First-principles data

| Crystal | System | Functional | Remark | Result |
|---|---|---|---|---|
| Ru (0001), bare | reaction [C6H17N2Si]* + Hf(MeCp)2Me(OMe) → Me* + [C6H17N2Si]Hf(MeCp)2(OMe)* (Hf(MeCp)2Me(OMe) = methoxo(methyl)bis(methylcyclopentadienyl)hafnium) at a full inhibitor layer of bis(dimethylamino)dimethylsilane (bound by SiMe2(NMe2)2 → SiC6H17N2* + ½ H2; 1.9 per nm²), 1.57 nm² supercell | rev-vdW-DF2//r2SCAN+rVV10 | not checked against measurements; an unconfirmed saddle | transition-state energy relative to the separated reactants 1.32 eV; energy barrier with respect to the adsorbed state 2.02 eV |
| Cu (111), bare | reaction Ru(EtCp)2 → Ru(EtCp)* + EtCp* (Ru(EtCp)2 = bis(ethylcyclopentadienyl)ruthenium) at a full inhibitor layer of aniline (bound by aniline → C6H6N* + ½ H2; 5.4 per nm²), less one molecule per cell,, 1.48 nm² supercell | rev-vdW-DF2//r2SCAN+rVV10 | not checked against measurements; a surface atom is drawn up, over an unknown barrier; the top may be a constrained point on the way into the layer | transition-state energy relative to the separated reactants 4.93 eV; shift of the transition-state energy by the inhibitor, inhibited less uninhibited surface, each at its best site 4.83 eV |
| amorphous SiO2 with 4.1 OH/nm² | reaction O-[C4H12NSi]* + MoO2Cl2 → O-MoOCl2(O[C4H12NSi])* at a full inhibitor layer of bis(dimethylamino)dimethylsilane (bound by SiMe2(NMe2)2 + H* → SiC4H12N* + C2H7N; 2.1 per nm²), 1.45 nm² supercell | HSE06-D3(BJ)//r2SCAN+rVV10 | not checked against measurements; one patch of a glass that a learned potential made; the slab has a lower form | transition-state energy relative to the separated reactants 1.21 eV; energy barrier with respect to the adsorbed state 2.05 eV; reaction energy with the products still adsorbed, referenced to the separated reactants -0.32 eV |
| amorphous HfO2 with 6.7 OH per nm² | reaction O-H* + Hf(MeCp)2Me2 → O-Hf(MeCp)2Me* + CH4 (Hf(MeCp)2Me2 = dimethylbis(methylcyclopentadienyl)hafnium) at a full inhibitor layer of acetic acid (bound by AcOH + OH* → C2H3O2* + H2O; 6.7 per nm²), less one molecule per cell,, 1.19 nm² cell | optB88-vdW//r2SCAN+rVV10 | not checked against measurements; a surface atom is drawn up, over an unknown barrier; an unconfirmed saddle; one patch of a glass that a learned potential made | transition-state energy relative to the separated reactants 0.33 eV; energy barrier with respect to the adsorbed state 1.38 eV; shift of the transition-state energy by the inhibitor, inhibited less uninhibited surface, each at its best site 0.92 eV |
| a-Si3N4 with an areal density of 4.3 per nm² for NH2 and 4.3 per nm² for NH | reaction [C5H7O2]* + Hf(MeCp)2Me2 → Me* + [C5H7O2]Hf(MeCp)2Me (Hf(MeCp)2Me2 = dimethylbis(methylcyclopentadienyl)hafnium) at a full inhibitor layer of acetylacetone (enol) (bound by Hacac + NH2* → C5H7O2* + NH3; 3.4 per nm²), 1.16 nm² supercell | rev-vdW-DF2//r2SCAN+rVV10 | not checked against measurements; from a constrained structure, not a true saddle; its edge-sharing tetrahedra may be unusually reactive; one patch of a glass that a learned potential made; the slab has a lower form | transition-state energy relative to the separated reactants 3.66 eV; energy barrier with respect to the adsorbed state 4.35 eV |
| amorphous WO3 with 4.1 OH per nm² (a model of tungsten's native oxide) | reaction O-[C4H13NSi]* + HfCl4 → O-HfCl3* + [C4H13NSi]Cl at a full inhibitor layer of bis(dimethylamino)dimethylsilane (bound by SiMe2(NMe2)2 + 2 H* → SiC4H13N* + C2H7N; 2.0 per nm²), less one molecule per cell,, 1.46 nm² cell | HSE06-D3(BJ)//r2SCAN+rVV10 | not checked against measurements; one patch of a glass that a learned potential made; the product isn't quite the equation's | transition-state energy relative to the separated reactants 1.12 eV; energy barrier with respect to the adsorbed state 3.18 eV; reaction energy with the products still adsorbed, referenced to the separated reactants -0.76 eV |
| Si(100)-(2×1), with one H on each dimer atom | reaction MoO2Cl2 → MoO2Cl* + Cl* (opening one of the surface's Si-Si bonds), 1.18 nm² cell | HSE06-D3(BJ)//r2SCAN+rVV10 | r2SCAN+rVV10 missed its lab check on barriers; a lower path may exist; a spin crossing wasn't calculated; other bonds change too | transition-state energy relative to the separated reactants 0.52 eV; largest E_a from a path minimum 1.94 eV |
| amorphous Al2O3 | reaction Al-O + CH3OH → Al-OCH3 + H-O of one molecule with one Al-O bond, at one 2.08 Å bond picked for a low transition state, with the attacked Al bonded to 5 O, and the leaving O to 3 Al at angles of 88° and 125° to the bond | r2SCAN+rVV10 | barely checked against measurements; a learned potential made the glass; other bonds change too; probably about 0.2 eV too low, to judge by coupled cluster on molecules; the search is unsure in glasses with a metal; the attacked bond doesn't fully break; a higher saddle may lie on the way | barrier height ΔE‡ relative to the infinitely separated molecule and glass 1.09 eV |